r2SCAN+rVV10 predicts that K3Cu2PuCl9 [C2/m] has a volume of 26 Å³/atom. DFT (r2SCAN) predicts that Ba5Ga2Sn [I4/mcm] has a magnetisation of 0.058 T and a spin polarisation at Fermi level of 63 %. r2SCAN+U predicts that NbCoLaCaO₆ [Pc] has a mean electron effective mass of 9.10 m_e. DFT (r2SCAN) gives Ca3Fe3N5 [P-1] a calculated band gap of 0.8 eV. DFT (r2SCAN) gives Rh₃Ca₂P₃ [Immm] a width of hyperbolic range of 0.00 eV and a mean interband ε2 from 800 to 2500 nm of 35. DFT (r2SCAN) gives AlGa₂Y₂ [P4/mbm] a formation energy of -0.7 eV/atom. DFT (r2SCAN) gives Zn₃NiY₁₀ [P6₃/mmc] a resistivity times mean free path along worst axis of 63.0 ×10⁻¹⁶ Ω m². DFT (r2SCAN) gives ordered Cd₀.₅Zn₀.₅S [P3m1] a calculated band gap of 1.9 eV.